Simulation summary

r2SCAN predicts that ZnSe (F-43m) at 6.25% Cl occupancy of the Se site (1.4×10²¹ Cl atoms per cm³) (periodic array of neutral dopants, at the undoped r2SCAN lattice, no spin-orbit coupling) (remark: not checked against measurements) has a number of free electrons per dopant of 1.
r2SCAN gives Fe on Al's site in wurtzite AlN (space group P63mc) (net spin 5 μB at charge 0 and 4 μB at charge -1) (remark: such values missed their lab check) a relaxation energy (charge 0, from the geometry of charge -1) of 0.63 eV, a Huang Rhys factor (charge 0, from the geometry of charge -1) of 7.0, an effective phonon energy (charge 0, along the 0/-1 configuration coordinate) of 82 meV, a relaxation energy (charge -1, from the geometry of charge 0) of 0.62 eV, a Huang Rhys factor (charge -1, from the geometry of charge 0) of 7.1 and an effective phonon energy (charge -1, along the 0/-1 configuration coordinate) of 78 meV.
harmonic transition-state theory on RPBE//rev-vdW-DF2 gives the reaction Ir(cyclo[CCHCHCHCH])* → Ir* + cyclo[CCHCHCHCH]* on Si-terminated IrSi(011) (axes b < a < c) precovered with 15.3 Si per nm² (1.57 nm² cell) (remark: the surface itself rearranges; an adsorbed state may be short-lived; the saddle has no imaginary mode on a rigid slab; the layer is metastable) a log10 of the backward rate constant in s⁻¹ (300 °C, per site at unit coverages) of -1.1.
ωB97M-V//r²SCAN+rVV10 gives ClF<sub>3</sub> adsorbed on hydroxylated bixbyite Y<sub>2</sub>O<sub>3</sub>(111) with 3.1 × 10¹⁴ bridging OH per cm² (coverage 0.52 per nm², reacted: split into F2Cl (on O and Y) and F (on Y), 1 Cl-F bond opened) (remark: not checked against measurements; other products may be lower) a reactive adsorption energy from the gas (negative if exothermic) of -4.69 eV.
DD-PBE0 on HSE06 geometries predicts that Ag<sub>Ga</sub> in gallium nitride (GaN) (charge 0, spin 1, about Cs symmetry, nucleus: Ag with 4 N at 2.13 to 2.18 Å, part of the defect, 2.18 Å from the atom with the most spin) (remark: transition-metal guests' couplings missed their lab check; the orbital term is left out, and may be large) has an axial ¹⁰⁷Ag hyperfine coupling b (A∥ = a + 2b) of -6.16 MHz.
RPBE on r²SCAN geometries predicts that tantalum diffusion via vacancies in IrAl (space group Pm-3m) (on Ir's site, paired with a vacancy of Ir) has a magnetic moment of Ta (in the lowest state) of 0.83 μB.
rev-vdW-DF2//r²SCAN+rVV10 gives the reaction HfBr2* + F* + HBr(g) → HfBr3* + HF(g) at a top Hf atom (originally bonded to 6 F; already out on the surface, 6.3 Å from its lattice site) on fluorinated (-111) surface of monoclinic HfO<sub>2</sub> with 18.3 F atoms per nm² (in a rebuilt form of the surface, 1.31 nm² cell) (remark: not checked against measurements; the surface has many rebuilt forms, and lower ones may exist; the surface is metastable, as it has a lower form) a reaction energy of the ligand's uptake of 0.29 eV.
PBEsol on HSE06 geometries gives a nearest-neighbor H<sub>i</sub>–O<sub>P</sub> pair in indium phosphide (InP) (charge +1, spin 1/2, about C3v symmetry, nucleus: In with 4 P at 2.55 to 2.56 Å, 6.19 Å from the atom with the most spin, mean of 3 alike) (remark: this charge is never the stable one) a net spin on the atom (in its Voronoi cell) of 0.014 electrons.
r²SCAN+rVV10 predicts that S-covered Ag(111) at a coverage of 1.2 S atoms/nm², starting from the clean surface (0.86 nm² cell) (remark: from a provisional projection) has a mean S-Ag ICOHP (added S bonded to 3 Ag, in an fcc hollow) of -1.93 eV and a mean S-Ag bond order ICOBI (added S bonded to 3 Ag, in an fcc hollow) of 0.34.
ωB97X-D3(BJ) predicts that an intermediate of the gas-phase ligand exchange Ni(CH2CHCH2)Cp + BCl3 → NiCpCl + BCl2CH2CHCH2 (singlet, with both the old and the new bonds) has a Ni-C distance (bond that the reaction breaks) of 2.05 Å, a Ni-C Mayer bond order (bond that the reaction breaks) of 1.15, a B-Cl distance (bond that the reaction breaks) of 2.01 Å, a B-Cl Mayer bond order (bond that the reaction breaks) of 0.71, a Ni-Cl distance (bond that the reaction forms) of 2.20 Å and a Ni-Cl Mayer bond order (bond that the reaction forms) of 0.66.
HISS predicts that a Si dangling bond (backed by two Si and one O) with added O near the interface of HfO2/SiO2 on Si(001) (0.6 Å into the Si from interface 1, the upper (001) face of Si against SiO2) (remark: one site in one model; the site was built around H, so may be tight; a lower structure may be missing; the passivant also bonds to other atoms; the defect moves or rebonds away from this site; not checked against measurements) has a passivation reaction energy (negative if exothermic) exchanging atoms with O2 molecules (Fermi level at mid-gap of Si) of -4.06 eV and a passivation reaction energy (negative if exothermic) from H2O, releasing H2 (Fermi level at mid-gap of Si) of -1.31 eV.
r²SCAN+rVV10 gives a surface Ga atom (bonded to 5 O, and to O of the adsorbate; 1.8 Å below the adsorbate-free surface's top heavy atom) beside intact adsorbed MeOH on β-phase Ga<sub>2</sub>O<sub>3</sub> (010) facet with a hydroxyl layer of 5.8 terminally bound and 5.8 bridge-bonded OH per nm² (coverage 0.73 per nm²) a shortest bond length Ga-O of 1.91 Å, a longest bond length Ga-O of 2.08 Å and a bond length Ga-O (to the adsorbate) of 2.13 Å.